[r²SCAN] V_N near the SiO₂/Al₀.₂₅Ga₀.₇₅N interface on the polar faces of Al₀.₂₅Ga₀.₇₅N, Al₀.₂₅Ga₀.₇₅N (0001̄) N-face against SiO₂, interface 2, 5.8 Å into Al₀.₂₅Ga₀.₇₅N, site bonded to 2 Al + 2 Ga (remark: one site in one model; includes a wider rearrangement of the stack; not converged with the cell's size; an unsure charge correction; the same calculation in HSE06 missed its lab check): Et − Ev (+3/+1), Al₀.₂₅Ga₀.₇₅N = 0.27 eV
[TASK] O-substituted N dangling bond (two Si and one Ga back-bond) near the interface of Si₃N₄ grown on the polar faces of Al₀.₂₅Ga₀.₇₅N, within amorphous Si₃N₄, 1.4 Å from interface 1 (Al₀.₂₅Ga₀.₇₅N (0001), metal face, against Si₃N₄) (remark: one site in one model; one charge is only metastable; the defect moves or rebonds away from this site; the same calculation in HSE06 missed its lab check): Et − Ev (0/-1), Al₀.₂₅Ga₀.₇₅N = 3.70 eV